Simulation summary

## PtAl2 (Fm-3m, No. 225), substitutional Re on the Al site (Re_Al)
r2SCAN results
remark: not checked against measurements
heat of solution of rhenium (references: bulk Re and bulk Al): 2.82 eV

## reaction Ni(acac)2(g) + 3 N2H4(g) → Ni(s) + 6 HCN(g) + 4 CO(g) + 10 H2(g), acac: acetylacetonate
rev-vdW-DF2 results
remark: this method missed its lab check, putting depositions too far uphill
ΔEel for the reaction: 13.43 eV
ΔG_rxn (200 °C, each gas at 1 bar): -0.20 eV
ΔG_rxn (300 °C, each gas at 1 bar): -2.45 eV
ΔG_rxn (400 °C, each gas at 1 bar): -4.72 eV

## polar orthorhombic (Pca21) Hf0.5Zr0.5O2 with S on 6.25% of the anion sites, stress-free, one quasi-random Hf16Zr16O60S4 cell, uniform polarization reversal with the polar and spacer layers swapping roles
r2SCAN+rVV10 results
remark: this method missed its lab check; real films switch at far lower fields
intrinsic Ec from the steepest slope of the path (forward): 20.6 MV/cm
intrinsic coercive field from the maximum slope of the switching path, backward: 8.1 MV/cm

## loss of one O atom from adsorbed PFO to the Rh(100) surface, leaving PF* and O*
harmonic transition-state theory on optB88-vdW//rev-vdW-DF2 results
remark: the same calculation in rev-vdW-DF2 missed its lab check on barriers
log10 k_fwd (s⁻¹) at 200 °C: 0.3
log10 k_fwd (s⁻¹) at 300 °C: 2.5
log10 k_fwd (s⁻¹) at 400 °C: 4.0
log10 of the reverse rate coefficient in s⁻¹ per surface site at 300 °C, for unit coverages of the reacting species: -0.7

## α-AlF3(01-12) at its sixfold site, ligand transfer F* + TiCl4 → Cl* + TiFCl3, which hands Cl to a top Al atom (originally bonded to 6 F; already with 2 Cl in place of as many F), 1.92 nm² cell
HSE06-D3(BJ)//r2SCAN+rVV10 results
remark: not checked against measurements
E_ads before reaction (negative = bound): -1.49 eV

## β-Ga2O3 (C2/m, No. 12), substitutional Rh on the Ga site (Rh_Ga), charge +2, spin 1, on the Ga site with 6 O at a mean 2.00 Å, about Cs symmetry, nucleus: O with 3 Ga at 1.92 to 2.10 Å and 1 Rh at 2.01 Å, 2.01 Å from the atom with the most spin, mean of 2 alike
r2SCAN on HSE06 geometries results
¹⁷O quadrupole coupling constant: -3.66 MHz
integrated spin magnetization in the atom's Voronoi volume: 0.019 electrons

## p(2×2) asymmetric-dimer phase of clean Si0.5Ge0.5(100), N atom (in FN; bonded to F, and to Si and Ge of the surface) of reacted NF3 (split into FN (on Ge and Si), F (on Si) and F (on Ge)), adsorbate coverage of 0.82 per nm²
r2SCAN ΔSCF on r2SCAN+rVV10 geometries results
remark: one random arrangement of the alloy; other products may be lower; less sure, as electrons probably drifted into a level that the hole pulls down
EB(N 1s) (adsorbate-free surface E_vac = 0, calibrated to one experimental line): 403.74 eV

## non-crystalline Ga-Zn oxide of metal composition Ga:Zn = 1:2, O atom (bonded to 4 Zn; 2.76 Å from the defect) at an O vacancy (charge +2; the missing O was bonded to 1 Ga and 3 Zn; nearest metals Zn at 2.3 Å, Zn at 2.8 Å, Zn at 3.3 Å, Zn at 3.3 Å and Zn at 3.6 Å)
r2SCAN results
remark: not checked against measurements; a learned potential made the glass; includes a lasting rearrangement of the glass; without the cell's charged background, about 0.2 eV higher per unit of positive charge; with the core hole its sign may differ
initial-state oxygen 1s core-electron binding energy minus its mean value in the film without defects: 0.20 eV
defect-induced initial-state shift in the O 1s binding energy of the same atom: 0.39 eV

## non-crystalline In-Zn oxide of metal composition In:Zn = 1:3, O atom (bonded to 2 In and 1 Zn; 3.59 Å from the defect) at an O vacancy holding one H (charge -1; as H on metal; the missing O was bonded to 3 In and 1 Zn; nearest metals In at 1.6 Å, In at 2.0 Å, Zn at 2.3 Å, In at 2.7 Å and In at 3.6 Å)
r2SCAN results
remark: not checked against measurements; a learned potential made the glass; it may ionize in a larger cell; metals trap two of the electrons, and in HSE06 such forms are almost never as stable as charge +1; without the cell's charged background, about 0.2 eV higher per unit of positive charge; with the core hole its sign may differ
initial-state oxygen 1s core-electron binding energy minus its mean value in the film without defects: -0.37 eV
defect-induced initial-state shift in the O 1s binding energy of the same atom: -0.09 eV

## near-interface V_Si-2H complex at SiO2 on Si0.75Ge0.25(001) coherently strained to Si, d_int = 3.5 Å (in Si0.75Ge0.25, from interface #1)
HSE06 results
remark: one site in one model; a nearby site is lower; a lower state of another sort isn't counted; includes a wider rearrangement of the stack; not checked against measurements
passivation energy ΔE_pass w.r.t. molecular H2 at EF − E_VBM = Eg/2 in Si0.75Ge0.25 (< 0 if exothermic): -1.57 eV

## InP (F-43m), Se on P's site at the P core of the 30° Shockley partial, Burgers vector 1/6⟨112⟩, line along ⟨110⟩, glide plane (111), core structure: glide set, with its core atoms paired along the line, one defect per 16.7 Å of line
HSE06 on r2SCAN geometries results
remark: the same calculation in r2SCAN missed its lab check in Si; includes the potential of a charged line, which depends on the cell
defect–dislocation binding energy at EF = EV + 0.55 eV, positive for attraction: -0.04 eV
defect–dislocation binding energy at EF = EV + 1.29 eV, positive for attraction: 1.06 eV

## amorphous In-Ga-Zn-O (In:Ga:Zn = 10:1:1), In atom (bonded to 5 O at 2.07 to 2.27 Å), defect-free, melt-quenched sample 6
HSE06 on r2SCAN geometries results
remark: such values missed their lab check, which had only other elements; a learned potential made the glass; the sign means little, as η is near 1
indium-115 quadrupolar coupling C_Q: -93 MHz

## decomposition of chemisorbed or physisorbed HCHO to surface-bound HCO and H on Al/Ru-terminated RuAl(110)
harmonic transition-state theory on optB88-vdW//rev-vdW-DF2 results
remark: the same calculation in rev-vdW-DF2 missed its lab check on barriers
log10 of the reverse rate coefficient in s⁻¹ per surface site at 300 °C, for unit coverages of the reacting species: 7.6
common logarithm of the reaction probability per molecule striking the surface from the gas at 300 °C: 0.0

## near-interface Si vacancy at nitrided SiO2 on the polar faces of 4H-SiC, 6.4 Å into the 4H-SiC from interface 2, the C face, (000-1), of 4H-SiC against nitrided SiO2, at a site bonded to 4 C
HSE06 results
remark: one site in one model; the defect moves or rebonds away from this site
net magnetic moment (spin only) in charge state +2: 0.00 Bohr magnetons
closest C–C distance across the vacancy at charge +2: 1.51 Å

## missing germanium atom near the interface of pseudomorphic Si0.5Ge0.5 on Si(001), distance into Si0.5Ge0.5 from interface 1: 7.7 Å, first coordination shell of 3 Ge and 1 Si
HISS results
remark: one site in one model; a nearby site is lower; a lower state of another sort isn't counted; the defect moves or rebonds away from this site; the same calculation in HSE06 missed its lab check
Hubbard U of the defect level, U_eff, with q = -1 as the middle charge state: 0.26 eV

## rutile SnO2, substitutional Sc on the Sn site (Sc_Sn), charge +1, spin 1, about C2v symmetry, nucleus: Sn with 6 O at 2.04 to 2.07 Å, 4.73 Å from the atom with the most spin, mean of 2 alike
DD-PBE0 on HSE06 geometries results
integrated spin magnetization in the atom's Voronoi volume: 0.000 electrons

## m-HfO2, substitutional N on the O site next to substitutional S on the O site (N_O–S_O), charge 0, spin 1/2, on the O site with 4 Hf at a mean 2.20 Å and the O site with 3 Hf at a mean 2.08 Å, about C1 symmetry, nucleus: O with 4 Hf at 2.14 to 2.25 Å, 2.61 Å from the atom with the most spin
HSE06 results
remark: this charge is never the stable one
Fermi contact hyperfine coupling a_iso of ¹⁷O: -8.37 MHz
¹⁷O dipolar hyperfine coupling T (A∥ = a_iso + 2T): -4.01 MHz
¹⁷O quadrupole coupling constant: -0.63 MHz
asymmetry of the EFG tensor: 0.63
integrated spin magnetization in the atom's Voronoi volume: 0.023 electrons
site-projected net spin of s character (PAW sphere): 0.001 electrons

## amorphous In-Ga-Zn oxide (In:Ga:Zn = 3:1:1), O atom (bonded to 3 In and 1 Zn; 2.97 Å from the defect) at an O vacancy holding one H (charge +1; as H on metal; the missing O was bonded to 2 In, 1 Ga and 1 Zn; nearest metals Ga at 1.8 Å, Zn at 2.3 Å, In at 2.6 Å, In at 2.9 Å and In at 3.1 Å)
r2SCAN results
remark: such values missed their lab check; a learned potential made the glass; the sign means little, as η is near 1
oxygen-17 quadrupolar coupling C_Q: 1.39 MHz
asymmetry ηQ of the quadrupole coupling tensor: 0.98

## Ti3SiC2 (P63/mmc, No. 194), substitutional Bi on the Ti site (Bi_Ti), most favorable crystallographically distinct site
r2SCAN results
Bader charge on Bi: 0.70 e
local magnetic moment on Bi: 0 Bohr magnetons
trace of the relaxation volume tensor: 12.8 Å3
shortest Bi-C interatomic distance: 2.52 Å
shortest Bi-Si interatomic distance: 2.89 Å
shortest Bi-Ti interatomic distance: 3.16 Å

## amorphous In-Ga-Zn-O (In:Ga:Zn = 1:4:1), O atom (bonded to 1 In, 1 Ga and 1 Zn; 3.85 Å from the defect) at an O vacancy (charge +2; the missing O was bonded to 1 In and 3 Ga; nearest metals Ga at 2.1 Å, Ga at 2.2 Å, Ga at 2.3 Å, In at 2.5 Å and Ga at 3.1 Å)
LAK on r2SCAN geometries results
remark: such values missed their lab check; a learned potential made the glass; includes a lasting rearrangement of the glass
oxygen-17 quadrupolar coupling C_Q: 4.90 MHz

## Si(100)-(2×1):H (one H per dimer atom), reaction Si-H* + P(NMe2)3 → Si-P(NMe2)2* + HNMe2 (ligand exchange on a hydrogen-ended surface), 1.18 nm² surface cell
transition-state theory on r2SCAN+rVV10 results
remark: not checked against measurements
decadic logarithm of the unimolecular rate constant (s⁻¹) for reaction of the adsorbed complex at 100 °C: -3.5
decadic logarithm of the unimolecular rate constant (s⁻¹) for reaction of the adsorbed complex at 200 °C: 0.0
decadic logarithm of the unimolecular rate constant (s⁻¹) for reaction of the adsorbed complex at 300 °C: 2.3
decadic logarithm of the unimolecular rate constant (s⁻¹) for reaction of the adsorbed complex at 400 °C: 3.9

## the aqueous reaction HOCl + Ge(OH)3(SiH3) → HCl + Ge(OH)3(OSiH3), undissociated molecules at 1 mol/L in pure water, no explicit solvent
r2SCAN-D4/SMD//B3LYP-D4 results
remark: checked against only a few measurements
ΔG of reaction (25 °C): -355.2 kJ/mol

## O-vacancy center near the dielectric/semiconductor interface of HfO2/SiO2/s-Si0.75Ge0.25(001) (strained to Si), 2.6 Å into the amorphous SiO2 from interface 1, the upper (001) face of Si0.75Ge0.25 against SiO2, total charge 0, reaction: among the atoms of Si-Si + H2O, a step that breaks Si-H and O-H and forms Si-H and O-H
r2SCAN+rVV10 results
remark: one path at one site in one model; not checked against measurements
reaction energy (negative = exothermic): 0.02 eV

## Al on Ge's site in free-standing monolayer GeSe (puckered)
HSE06 results
remark: such sites, shapes and spins missed their lab check
total magnetic moment (spin only) in charge state -1: 0.0 Bohr magnetons
d_min(Al–Se) in charge state -1: 2.36 Å
Bader partial charge on the Al atom, cell charge -1: 2.19 e

## SiH2Cl2* → SiH2Cl* + Cl* on Ru/Si-terminated CsCl-type RuSi(110) with 14.4 Si/nm² preadsorbed, 0.97 nm² surface supercell
rev-vdW-DF2 results
remark: not checked against measurements; the surface itself rearranges
reaction energy with each species adsorbed separately: -0.46 eV

## 2H-MoTe2 (P63/mmc) with N on 1% of the Te sites (2.6×10²⁰ cm⁻³), bulk layered crystal, periodic array of neutral dopants, at the undoped r2SCAN+rVV10 lattice, no spin-orbit coupling
LAK on r2SCAN+rVV10 geometries results
remark: not checked against measurements
change in energy on doping of the lowest minority-spin level arising from the splitting of the conduction band edge: 0.025 eV
spectral weight carried by the lowest level split from the bottom of the conduction band, for minority spin: 82 %
minority-spin CB edge shift (doped − undoped), second-lowest split level: 0.142 eV
spectral weight of the next-to-lowest minority-spin level formed by the splitting of the bottom of the conduction band: 11 %

## a Ge dangling bond (backed by three O) with added H near the interface of GeO2 on Ge(001), 3.6 Å into the amorphous GeO2 from interface 2
HSE06 results
remark: one site in one model; a nearby site is lower; a lower state of another sort isn't counted; a lower structure may be missing; not checked against measurements
H passivation (binding) energy vs. interstitial H at 5.0 Å depth in amorphous GeO2, EF − EV = Eg/2 in Ge, positive if bound: 1.52 eV

## S diffusion along the coincidence interface of Mo(001) with TiN(001), coincidence-site match of 8:9 surface cells, θ = 45°, TiN strain -0.7%, -0.7%
RPBE results
remark: the same calculation in r2SCAN missed its lab check; an idealized interface
S_Mo–V_Mo pair migration barrier along [010]: 1.99 eV
S_Mo–V_Mo pair migration barrier along [-100]: 1.99 eV
Em of the S interstitial/interstitialcy along [010]: 1.29 eV
Em of the S interstitial/interstitialcy along [-100]: 1.29 eV

## the transition state of the gas-phase protolysis Si(OCH3)4 + HBr → SiBr(OCH3)3 + CH3OH, singlet path
ωB97X-D3(BJ) results
absolute value of the imaginary frequency: 61 cm^-1
Hirshfeld group charge Q of the atoms originating from the first reactant: 0.11 e

## RP-structured Sr4Hf3O10, coherently strained (001) film, biaxial ε∥ = +2%, P21/c symmetry
r2SCAN+rVV10 results
remark: not checked against measurements; the Ruddlesden-Popper cell can't hold tilts that may lower it
strain energy relative to the unstrained cell: 161.0 meV per formula unit
⟨σ∥⟩ (tension positive): 5.4 GPa

## bare β-Si3N4 (0001) surface, C atom (bonded to 3 H and N; C-N 1.45 Å; one of 3 alike) of intact adsorbed Zr(NEtMe)4, adsorbate coverage of 0.67 per nm²
HSE06 ΔSCF on r2SCAN+rVV10 geometries results
remark: its lab check passed, but had no case like this; the surface is metastable, as it has a lower form; partly dissociated, with a bond stretched by over 18%
EB(C 1s) (adsorbate-free surface E_vac = 0, calibrated to one experimental line): 291.21 eV

## ordered Mg0.125Zn0.875Se (F-43m, No. 216), substitutional Pt on the Zn site (Pt_Zn), ordered-alloy cell, site 4b, Se coordination number 4, mean interatomic distance to these Se atoms 2.47 Å
r2SCAN with HSE06 band edges results
remark: spin-orbit coupling matters here, and is left out; less sure for a partly filled d or f shell; the host's gap may be too narrow
E(+/0) - E_VBM: 0.79 eV
E_CBM - E(+/0): 1.70 eV
E(0/-) - E_VBM: 1.72 eV
E_CBM - E(0/-): 0.78 eV